Calculations on a zinc–zirconium defect pair (Zn(Al)–Zr(Al)) in alpha-alumina (space group #167) (charge +1, spin 1/2, about C1 symmetry, nucleus: Al with 6 O at 1.85 to 1.96 Å, 1.93 Å from the atom with the most spin) with DD-PBE0 on HSE06 geometries (remark: the isotropic part lacks core polarization) yield an a_iso(²⁷Al) of -15.4 MHz and an axial part b of the aluminum-27 hyperfine interaction (A∥ = A_iso + 2b) of 0.93 MHz.